Simulation summary

r²SCAN gives SrMgHfZrSb4 [P-1] a volume of 28.2 Å³ per atom.
MACE-MPA-0 (machine-learned potential) gives Hf2NOZr6 [Fm-3m] a volume of 18.9 Å³ per atom.